RPBE ΔSCF on r²SCAN+rVV10 geometries run on clean (110)-oriented NiAl surface, Si atom (in SiH3; bonded to 3 H, and to 2 Ni of the surface) of reacted SiH3Cl (split into SiH3 (on Ni) and Cl (on Al and Ni)), surface coverage 1.08 nm⁻² (remark: not checked against measurements; other products may be lower) finished: Si 2p3/2 core-level shift with respect to gaseous SiH3Cl (its Si bound to 3 H and Cl) after addition of the adsorbate-free surface work function = -3.63 eV
HSE06 on r²SCAN geometries run on amorphous In-Zn oxide (In:Zn = 1:3), O atom (bonded to 2 In and 2 Zn at 1.97 to 2.18 Å) (the higher in coupling of 2 such), defect-free, quenched sample 3 (remark: such values missed their lab check; a learned potential made the glass) finished: C_Q(¹⁷O) = 3.35 MHz